Computed values

ordered Hf₀.₅Zr₀.₅O₂ (#7), Zn-for-Hf substitution, polar orthorhombic phase, Hf and Zr in alternate (001) planes, charge -1, spin 1/2, about C1 symmetry, nucleus: Hf with 7 O at 2.03 to 2.27 Å, 4.69 Å from the atom with the most spin by PBEsol on HSE06 geometries (remark: this charge is never the stable one; the isotropic part lacks core polarization) → ¹⁷⁷Hf Fermi contact hyperfine interaction 2.41 MHz, ¹⁷⁷Hf anisotropic hyperfine parameter b (A∥ = a + 2b) 1.27 MHz